Simulation summary

Compound	Space group	Case	Functional	Remark	Result
alpha-W2ZrO8	-	Cl_O defect, on the 4a site, fractional coordinates 0.48, 0.48, 0.48	HSE06 hybrid DFT	-	ε(0/1+) − Ev 3.80 eV; Ec − ε(0/1+) 1.38 eV
low-temperature WLa2O6	-	La_W defect, on the 4a site, fractional coordinates 0.04, 0.38, 0.13	r2SCAN with HSE06 band edges	further charges may be stable	ε(2+/3+) − Ev 1.25 eV; Ec − ε(2+/3+) 3.50 eV; ε(1+/2+) − Ev 1.45 eV; Ec − ε(1+/2+) 3.29 eV; ε(1−/1+) − Ev 1.66 eV; Ec − ε(1−/1+) 3.09 eV
tetragonal MoCu2Se4	P-42m	Br_Se defect	DD-RSH-CAM	further charges may be stable	ε(0/1+) − Ev 0.74 eV; Ec − ε(0/1+) 0.88 eV; ε(1−/0) − Ev 1.57 eV; Ec − ε(1−/0) 0.04 eV
Ti2Pd2AlSb	I-42d	Pd vacancy	r2SCAN with HSE06 band edges	further charges may be stable	ε(0/1+) − Ev 0.20 eV; Ec − ε(0/1+) 0.66 eV
orthorhombic Ca2Ge	Pnma	Na_Ca defect, on the 4c site with fractional coordinates (0.02, 0.25, 0.18)	r2SCAN with HSE06 band edges	-	ε(1−/0) − Ev 0.01 eV; Ec − ε(1−/0) 0.73 eV
Aurivillius-phase Ta2Bi2CaO9	Cmc2_1	Bi_Ca defect	DD-RSH-CAM	further charges may be stable	ε(0/1+) − Ev 4.79 eV; Ec − ε(0/1+) 0.21 eV
monoclinic ZnMg2S3	Cc	F_S defect, on the 4a site, fractional coordinates 0.38, 0.24, 0.62	HSE06 hybrid DFT	further charges may be stable	ε(1−/1+) − Ev 3.31 eV; Ec − ε(1−/1+) 0.79 eV
cubic Y2O3	Ia-3	Ge_Y-Zr_Y associate	r2SCAN meta-GGA	-	ε(0/2+) − Ev 2.57 eV; ε(1−/0) − Ev 4.00 eV; ε(2−/1−) − Ev 4.34 eV